DFT results

Ga2Al2SbAs3 in #160, under biaxial strain of +4.5% in the (11-20) plane by GFN1-xTB (tight binding) -> average volume per atom 25.4 Å3/atom
LuYAl2O6 in #123 by PBEsol -> average electron effective mass 0.45 m_0